DFT results

With SevenNet-l3i5 (machine-learned potential), we obtain for LiCuPbN2 (P-4m2) (at 12 GPa) a cell volume per atom of 12.2 Å^3/atom.

With LDA, we obtain for hexagonal NbP (P6<sub>3</sub>/mmc, #194) (started as NiAs type) a cell volume per atom of 15.2 Å^3/atom.